DFT results

## potassium tetrabromopalladate(II) (K2PdBr4) (space group #123), point defect Se(Br), 1/16 substitution
PBE results
net μ_spin per cell: 1 μ_B
largest local spin magnetic moment μ_spin: 0.324 μ_B

## vacancy-ordered double perovskite cesium hexachlorostannate, point defect Al(Sn), 1/4 substitution
PBE results
net μ_spin per cell: 1 μ_B
largest local spin magnetic moment μ_spin: 0.068 μ_B

## calcium zirconium tantalum oxide (CaZrTa2O8) (space group #5), neutral point defect V(Ta) (site 2 of 2), 24-atom supercell
PBEsol results
remark: doubtful
net μ_spin per cell: 5 μ_B
largest local spin magnetic moment μ_spin: 0.870 μ_B

## MoWS2Se2 (space group #156), neutral point defect V(W) (next to 6 Se), 36-atom supercell
vdW-DF-C09 results
net μ_spin per cell: 0.001 μ_B
largest local spin magnetic moment μ_spin: 0.000 μ_B

## Zn3CdS3Se (space group #8), point defect Sb(Se), 1 in every 4, with +1.6% equibiaxial strain parallel to (001) in the ordered crystal's frame
r²SCAN+rVV10 results
remark: doubtful
net μ_spin per cell: 0.111 μ_B
largest local spin magnetic moment μ_spin: 0.023 μ_B

## Tl3SbS3 (space group #160), point defect P(S), 1/12 substitution
r²SCAN+rVV10 results
net μ_spin per cell: 1 μ_B
largest local spin magnetic moment μ_spin: 0.332 μ_B

## cadmium zinc oxide (CdZn5O6) (space group #156), point defect P(O) (site 4 of 6), dopant: P, 16.7%
HSE06 results
remark: doubtful
net μ_spin per cell: 0.040 μ_B
largest local spin magnetic moment μ_spin: 0.020 μ_B

## scandium aluminate (ScAlO3) (space group #155), neutral point defect V(Al), 40-atom supercell
LDA results
net μ_spin per cell: 3 μ_B
largest local spin magnetic moment μ_spin: 0.445 μ_B

## Mg2GeSiO6 (space group R3), Ga substituting for Si, 1 in 4
PBE results
net μ_spin per cell: 1 μ_B
largest local spin magnetic moment μ_spin: 0.076 μ_B

## Ga2Al2AsPSb2 (space group #6), neutral point defect V(Sb) (site 2 of 2), 32-atom supercell
rSCAN results
remark: doubtful: the moment doesn't fit the electron count, so bands are partly filled on this k-mesh
net μ_spin per cell: 0.667 μ_B
largest local spin magnetic moment μ_spin: 0.044 μ_B

## calcite-type chromium borate, neutral point defect Cr(B), 40-atom supercell
PBEsol results
net μ_spin per cell: 27 μ_B
largest local spin magnetic moment μ_spin: 2.856 μ_B

## HgCdSeTe (space group #160), point defect Sb(Se), 1/7 substitution
HSE03 results
remark: doubtful
net μ_spin per cell: 3 μ_B

## NaMgVO4 (space group Cmcm), neutral V vacancy, 28-atom cell
LDA+U results
remark: doubtful: the cell, or its vacuum, may be too small for this result
net μ_spin per cell: 0.998 μ_B
largest local spin magnetic moment μ_spin: 0.483 μ_B

## lanthanum yttrium aluminum oxide (LaY2AlO6) (space group #146), point defect N(O) (next to 1 Al, 1 La and 2 Y), dopant: N, 8.33%
PW91 results
net μ_spin per cell: 1 μ_B
largest local spin magnetic moment μ_spin: 0.728 μ_B

## Li3GaAl2O6 (space group C2/m), neutral Li vacancy (site 1 of 2), 36-atom cell
PBE+D3 results
net μ_spin per cell: 0.991 μ_B
largest local spin magnetic moment μ_spin: 0.108 μ_B

## NiZrF6 (space group Fm-3m), Cr substituting for Ni, 1 in 4
PBE results
remark: doubtful: the moment doesn't fit the electron count, so bands are partly filled on this k-mesh
net μ_spin per cell: 9.079 μ_B
largest local spin magnetic moment μ_spin: 2.821 μ_B

## graphite (carbon) (space group #194), point defect B(C) (site 1 of 2), 1-in-48 doping, with +3% equibiaxial strain parallel to (0001)
rVV10 results
remark: doubtful
net μ_spin per cell: 0.241 μ_B
largest local spin magnetic moment μ_spin: 0.009 μ_B

## sodium bismuth sulfide (NaBiS2) (space group #166), point defect As(S), 1/14 substitution
PBEsol results
remark: doubtful: the moment doesn't fit the electron count, so bands are partly filled on this k-mesh
net μ_spin per cell: 0.621 μ_B
largest local spin magnetic moment μ_spin: 0.104 μ_B

## AsPS3 (space group #14), neutral point defect V(P), 40-atom supercell
PBE+D3(BJ) results
net μ_spin per cell: 1 μ_B
largest local spin magnetic moment μ_spin: 0.284 μ_B

## TiZr2GeO8 (space group #47), point defect F(O) (next to 2 Ge and 1 Zr), 1/24 substitution
PBE results
remark: doubtful
net μ_spin per cell: 0.132 μ_B
largest local spin magnetic moment μ_spin: 0.042 μ_B

## Li2TaNbO6 (space group R3), neutral Li vacancy (site 2 of 2), 40-atom cell
PBE results
net μ_spin per cell: 1 μ_B
largest local spin magnetic moment μ_spin: 0.133 μ_B

## InGaS2 (space group Pmn21), neutral Ga vacancy, 32-atom cell
mBJ results
remark: doubtful
net μ_spin per cell: 1 μ_B

## GaAlN2 (space group R3m), Sn substituting for Ga (site 2 of 4), 8.33% Sn
rev-vdW-DF2 results
remark: doubtful
net μ_spin per cell: 0.253 μ_B
largest local spin magnetic moment μ_spin: 0.028 μ_B

## ordered Ga0.25Al0.75N (space group #215), point defect C(N), 1/16 substitution
PBEsol results
net μ_spin per cell: 0.999 μ_B
largest local spin magnetic moment μ_spin: 0.248 μ_B